Simulation summary

1. silicon (Si), Pt_Si-Na_i complex, total magnetic moment 0 μB for q = +1 and 1 μB for q = 0: DFT-HSE06 (remark: the spin is unsure) transition level above valence band (+1/0) 0.53 eV, transition level below conduction band (+1/0) 0.61 eV